When the aqueous conversion of [Cd(C2H7O7P2)(H2O)4]⁺ (octahedral, singlet, ligand bound by 1 alcohol OH and 1 phosphoryl O, protonated at coordinated alcohol O and phosphoryl O ×3) to [Cd(C2H7O7P2)(H2O)5]⁺ (octahedral, singlet, ligand bound by 1 phosphoryl O, protonated at alcohol O and phosphoryl O ×3) (balanced by liquid water; ligand, in any protonation state: 1-hydroxyethane-1,1-diphosphonate) is calculated with r²SCAN-D4/SMD//B3LYP-D4 with no outer waters (remark: not checked against measurements), the standard ΔG at 25 °C is 2.6 kJ mol⁻¹.

We ran r²SCAN-D4/SMD//B3LYP-D4 with no outer waters on the aqueous conversion of [Ca(C6H5O2)(H2O)5]⁺ (pentagonal bipyramidal, singlet, ligand bound by 1 phenolic O and 1 phenolic OH, protonated at coordinated phenolic O) to [Ca(C6H5O2)(H2O)6]⁺ (dodecahedral, singlet, ligand bound by 1 phenolic O and 1 phenolic OH, protonated at coordinated phenolic O) (balanced by liquid water; ligand, in any protonation state: catecholate) (remark: not checked against measurements) and found that its standard ΔG at 25 °C is 2.1 kJ mol⁻¹.

When the aqueous conversion of [Ti(H2PO4)2(OH)3(H2O)]⁻ (octahedral, singlet, ligand bound by 2 phosphoryl O, protonated at phosphoryl O ×4) to [Ti(HPO4)(H2PO4)(OH)2(H2O)]⁻ (octahedral, singlet, ligand bound by 3 phosphoryl O, protonated at phosphoryl O ×3) (balanced by liquid water; ligand, in any protonation state: phosphate) is calculated with PBE0-D3(BJ)/SMD//B3LYP-D4 with no outer waters (remark: not checked against measurements), the standard ΔG at 25 °C is -7.2 kJ mol⁻¹.

When the aqueous conversion of [Ce(C2O4)(H2O)7]⁺ (capped square antiprismatic, doublet, ligand bound by 2 carboxyl O) to [Ce(C2O4)(H2O)5]⁺ (capped trigonal prismatic, doublet, ligand bound by 2 carboxyl O) (balanced by liquid water; ligand, in any protonation state: oxalate) is calculated with PBE0-D3(BJ)/SMD//B3LYP-D4 with no outer waters (remark: not checked against measurements), the standard ΔG at 25 °C is -6.9 kJ mol⁻¹.

When the aqueous conversion of [Ti(C3H2O4)2(OH)2]²⁻ (octahedral, singlet, ligand bound by 4 carboxyl O) to [TiO(C3H2O4)2]²⁻ (square pyramidal, singlet, ligand bound by 4 carboxyl O) (balanced by liquid water; ligand, in any protonation state: malonate) is calculated with LC-ωPBE-D3(BJ)/SMD//B3LYP-D4 with no outer waters (remark: not checked against measurements), the standard ΔG at 25 °C is -7.6 kJ mol⁻¹.

We ran ωB97M-V/SMD//B3LYP-D4 with no outer waters on the aqueous conversion of [Fe(C6H12NO4)(H2O)2]²⁺ (distorted octahedral, sextet, ligand bound by 2 alcohol OH, 1 amine N and 1 carboxyl O, protonated at coordinated alcohol O ×2) to [Fe(C6H13NO4)(OH)(H2O)3]²⁺ (octahedral, sextet, ligand bound by 1 alcohol OH and 1 carboxyl O, protonated at alcohol O, amine N and coordinated alcohol O) (balanced by liquid water; ligand, in any protonation state: bicinate) (remark: not checked against measurements) and found that its standard ΔG at 25 °C is 17.0 kJ mol⁻¹.

When the aqueous conversion of [Y(C5H7O2)(OH)(H2O)5]⁺ (square antiprismatic, singlet, ligand bound by 2 carbonyl O) to [Y(C5H7O2)(OH)(H2O)3]⁺ (octahedral, singlet, ligand bound by 2 carbonyl O) (balanced by liquid water; ligand, in any protonation state: acetylacetonate) is calculated with LC-ωPBE-D3(BJ)/SMD//B3LYP-D4 with no outer waters (remark: not checked against measurements), the standard ΔG at 25 °C is -3.4 kJ mol⁻¹.

We ran ωB97M-V/SMD//B3LYP-D4 with no outer waters on the aqueous conversion of [Y(C2O4)(OH)(H2O)5] (dodecahedral, singlet, ligand bound by 2 carboxyl O) to [Y(C2O4)(OH)(H2O)3] (trigonal prismatic, singlet, ligand bound by 2 carboxyl O) (balanced by liquid water; ligand, in any protonation state: oxalate) (remark: not checked against measurements) and found that its standard ΔG at 25 °C is 8.0 kJ mol⁻¹.